LDA run on Zn3Hg2SnTe6 (space group C2, monoclinic) finished: density of electronic states g(E) within roughly 0.4 eV on either side of the Fermi level = 0.335 states/eV per atom
PBEsol run on InNi5 (space group Cmmm, orthorhombic), spin polarisation off finished: density of electronic states g(E) within roughly 0.4 eV on either side of the Fermi level = 1.660 states/eV per atom, E − E(FM start) = 4.48 meV per Ni atom
rSCAN run on CoPtSi4 (space group R-3m, rhombohedral) finished: density of electronic states g(E) within roughly 0.4 eV on either side of the Fermi level = 0.208 states/eV per atom
r2SCAN run on YTiAu6 (space group P1), P1 order with 50% unlike pairs finished: density of electronic states g(E) within roughly 0.4 eV on either side of the Fermi level = 0.497 states/eV per atom, E − E(Pmm2 ordering) = 4.805 meV/atom
PBEsol run on Sn3Cd3S2Te4 (space group Pm) finished: density of electronic states g(E) within roughly 0.4 eV on either side of the Fermi level = 0.191 states/eV per atom
r²SCAN+SOC run on GaTi3N2 (space group P63/mmc, hexagonal) finished: density of electronic states g(E) within roughly 0.4 eV on either side of the Fermi level = 0.469 states/eV per atom
PBEsol run on Zr2Hf2C2SeS (space group P3m1, trigonal), P3m1 ordered phase, 5% dissimilar pairs finished: density of electronic states g(E) within roughly 0.4 eV on either side of the Fermi level = 0.200 states/eV per atom, E − E(P-6m2 order, 32% unlike pairs) = 2.968 meV/atom
PBEsol run on TaTi2Si3C6 (space group P3m1) finished: density of electronic states g(E) within roughly 0.4 eV on either side of the Fermi level = 0.247 states/eV per atom